Simulation summary

formula; system; functional; remark; O 1s BE (vs. E_vac of the adsorbate-free surface, one-point calibration to experiment) [eV]; XPS chemical shift of O 1s from the substrate component [eV]
OH-terminated amorphous HfO2 (6.7 OH nm⁻²); "surface O atom (bonded to Hf, and to Si of the adsorbate; accepting an H bond from O; 1.2 Å below the adsorbate-free surface's top heavy atom) beside intact adsorbed SiCl2, at a coverage of 0.84/nm²"; HSE06 ΔSCF on r²SCAN+rVV10 geometries; "its lab check passed, but had no case like this; one small patch, and a learned potential made the glass; a bond of the surface opens"; 534.85; 0.50